amorphous SiO2 with 4.1 OH/nm², reaction Mo(CO)6 → Mo(CO)5* + CO at a full inhibitor layer of HCOOH (bound by HCOOH + OH* → CHO2* + H2O; 4.1 per nm²), A = 1.45 nm² per cell / optB88-vdW//r2SCAN+rVV10 (remark: not checked against measurements; one patch of a glass that a learned potential made; the separated products may be too high; the slab has a lower form) / ΔE_rxn (separated reactants → separated products): 0.76 eV
hydrogenated amorphous silicon nitride (a-SiN:H, 20 at.% H, Si44N62H26 supercell), reaction Si-N + H2S → Si-SH + H-N of one molecule with one Si-N bond, at one 1.79 Å bond picked for a low transition state, for a low product and as typical, with the attacked Si bonded to 1 H and 3 N, and the leaving N to 1 H and 2 Si at angles of 109° and 136° to the bond / r2SCAN on r2SCAN+rVV10 geometries (remark: barely checked against measurements; the glass is a bond-switching model; probably about 0.2 eV too low, to judge by coupled cluster on molecules; includes a lasting rearrangement of the glass) / barrier height ΔE‡ relative to the infinitely separated molecule and glass: 0.55 eV
the reaction Ta(NH)I2* → TaI2* + NH* on N-terminated ε-TaN(10-11) / rev-vdW-DF2 (remark: this method puts whole depositions too far uphill) / energy change of the surface reaction, each species adsorbed on its own: 0.35 eV
gas-phase EI fragmentation SiH2ClI + e⁻ → [SiHClI]⁺ + H + 2e⁻ / CCSD(T)//ωB97X-D3(BJ) (remark: not checked against measurements) / reaction threshold energy from thermochemistry at 0 K: 11.33 eV
β-silicon nitride [#176], antisite silicon on the nitrogen sublattice (Si_N), charge +1, C3 symmetry, atom: the defect's Si, with 1 N and 3 Si as neighbours / RPBE at r2SCAN's lattice / highest local vibrational mode (LVM) frequency with only this atom allowed to move: 547 1/cm
fragmentation of gaseous Rh(O2CH)2 into Rh(O2CH) and O2CH⁻ upon electron capture / r2SCAN-D4//ωB97X-D3(BJ) (remark: not checked against measurements) / reaction threshold energy from thermochemistry at 0 K: 0.75 eV
Cp adlayer on Si-terminated Mo5Si3(110), in-plane cell area 1.01 nm² / rev-vdW-DF2 (remark: not checked against measurements) / mean formation energy per adsorbate at 1.0 per nm², against CH4(g) and H2(g): 5.19 eV / mean formation energy per adsorbate at 2.0 per nm², against CH4(g) and H2(g): 5.21 eV / mean formation energy per adsorbate at 3.0 per nm², against CH4(g) and H2(g): 5.29 eV / mean formation energy per adsorbate at 4.0 per nm², against CH4(g) and H2(g): 5.43 eV / mean formation energy per adsorbate at 5.0 per nm², against CH4(g) and H2(g): 5.71 eV
single tantalum atom substituted into the platinum lattice 2.3 Å beneath the (111) face / BEEF-vdW on rescaled rev-vdW-DF2 geometries (remark: the same calculation in rev-vdW-DF2 missed its lab check on pure metals) / formation energy of substitutional Ta on the Pt site (referenced to the elemental solids): -3.79 eV / ΔE_seg (this site minus the equivalent site at 4.6 Å depth): -0.27 eV
In-site W near the a-HfO2/a-In3GaZn2O8 interface, 3.0 Å from interface 1 on the amorphous In3GaZn2O8 side / HSE (remark: one site in one model; shallow levels aren't counted) / most stable defect charge state with the Fermi energy at the amorphous In3GaZn2O8 valence-band edge: 3 e / charge state of lowest formation energy at the conduction band minimum of amorphous In3GaZn2O8: 2 e
gaseous ZrMe3⁻, singlet, anion of: trimethylzirconium / PBE0-D3(BJ)//ωB97X-D3(BJ) / singlet–triplet electronic energy gap (ET − ES): 0.24 eV
F_O defect in amorphous InGaZnO4 with a low mass density of 5.24 g cm⁻³, at the oxygen site bound to gallium at 1.81 and 1.86 Å and to zinc at 2.00 Å before defect formation / r²SCAN (remark: a learned potential made the glass; not checked against measurements; one site in one model) / Ec − ε(+/-): -0.83 eV
amorphous indium gallium zinc oxide with an atomic ratio of In:Ga:Zn = 2:1:2, O atom (bonded to 1 In, 1 Ga and 2 Zn; to 1 In, 1 Ga and 3 Zn without the defect; 3.38 Å from the defect) at an O vacancy (charge 0; the missing O was bonded to 1 In and 2 Ga; nearest metals Ga at 1.6 Å, Ga at 1.6 Å, In at 2.7 Å, Ga at 3.2 Å and Zn at 3.3 Å) / HSE06 on r2SCAN geometries (remark: such values missed their lab check; a learned potential made the glass) / ¹⁷O quadrupole coupling constant (C_Q): 2.79 MHz
gaseous OsOCl4, name: tetrachlorooxoosmium / ωB97M-V//ωB97X-D3(BJ) / cation energy change on optimisation from the neutral molecule's geometry: -0.08 eV / energy change of the anion on relaxation from the neutral geometry: -0.69 eV
Ag [Fm-3m] / GGA-PBEsol / unit-cell edge length a: 4.054 Å [lab value: a = 4.09 Å (fcc)]
monoclinic zirconia, titanium-for-zirconium substitution (Ti_Zr), charge +1, spin 1/2, about C1 symmetry, nucleus: Ti with 7 O at 1.86 to 2.29 Å, part of the defect, 2.07 Å from the atom with the most spin / DD-PBE0 on HSE06 geometries (remark: a lower, rearranged state exists) / ∫(ρ↑ − ρ↓) dV over the atom's Voronoi cell: -0.033 electrons
P21/c-phase HfO2 with 6.25% of cation sites La, 6.25% of cation sites Al and 3.12% of O sites vacant to compensate charge, σ = 0, single SQS configuration, Hf28La2Al2O62 / HSE06 on r2SCAN+rVV10 geometries (remark: not checked against measurements) / calculated energy band gap (counting any defect levels): 5.69 eV